DFT results

r2SCAN predicts that Ti3NbAl2 in P-3m1, No. 164 has an imaginary part of the interband dielectric function at 0.5 eV of 52, an imaginary part of the interband dielectric function at 0.75 eV of 42, an imaginary part of the interband dielectric function at 1 eV of 32, an imaginary part of the interband dielectric function at 1.25 eV of 28, an imaginary part of the interband dielectric function at 1.5 eV of 24 and an imaginary part of the interband dielectric function at 2 eV of 25. r2SCAN gives La3HfPd12 in P4/mmm an imaginary part of the interband dielectric function at 0.5 eV of 24, an imaginary part of the interband dielectric function at 0.75 eV of 7.8, an imaginary part of the interband dielectric function at 1 eV of 3.4, an imaginary part of the interband dielectric function at 1.25 eV of 2.7, an imaginary part of the interband dielectric function at 1.5 eV of 2.8 and an imaginary part of the interband dielectric function at 2 eV of 22. r2SCAN predicts that PtSn5 in I4/mcm, No. 140 has an imaginary part of the interband dielectric function at 0.5 eV of 115, an imaginary part of the interband dielectric function at 0.75 eV of 76, an imaginary part of the interband dielectric function at 1 eV of 63, an imaginary part of the interband dielectric function at 1.25 eV of 60, an imaginary part of the interband dielectric function at 1.5 eV of 44 and an imaginary part of the interband dielectric function at 2 eV of 32. r2SCAN predicts that Ca2Pd6Te in C2/m has an imaginary part of the interband dielectric function at 3 eV of 10 and an imaginary part of the interband dielectric function at 5 eV of 5.3. r2SCAN gives Ti4ZnGa3 in Fmmm, No. 69 an imaginary part of the interband dielectric function at 3 eV of 12 and an imaginary part of the interband dielectric function at 5 eV of 13. r2SCAN gives Mg3Pd2Sn3 in Cmcm, No. 63 an imaginary part of the interband dielectric function at 0.5 eV of 78, an imaginary part of the interband dielectric function at 0.75 eV of 33, an imaginary part of the interband dielectric function at 1 eV of 26, an imaginary part of the interband dielectric function at 1.25 eV of 21, an imaginary part of the interband dielectric function at 1.5 eV of 24 and an imaginary part of the interband dielectric function at 2 eV of 19. r2SCAN gives Ag2Zn3 in I4/mmm, No. 139 an imaginary part of the interband dielectric function at 0.5 eV of 36, an imaginary part of the interband dielectric function at 0.75 eV of 28, an imaginary part of the interband dielectric function at 1 eV of 12, an imaginary part of the interband dielectric function at 1.25 eV of 8.9, an imaginary part of the interband dielectric function at 1.5 eV of 12 and an imaginary part of the interband dielectric function at 2 eV of 16. r2SCAN gives ZrRh2Cu in Fm-3m, No. 225 an imaginary part of the interband dielectric function at 3 eV of 20 and an imaginary part of the interband dielectric function at 5 eV of 12.